Computed values

formula, system, functional, remark, mean In-N bond length [angstrom], mean In-C bond length [angstrom], min. intermol. H-H dist. [angstrom], shortest intermolecular d(C···H) [angstrom], min. intermol. C-C dist. [angstrom]
solid In2(C8H15N2)2(Et)4 (C8H15N2 has SMILES CCC(C)N=C1CCC[N-]1), "molecular crystal, space group P21/c, 2 formula units per primitive cell, hypothetical packing copied from the Al analogue", rev-vdW-DF2, "the real compound may be bridged, and far less volatile", 2.240, 2.203, 2.13, 2.81, 3.59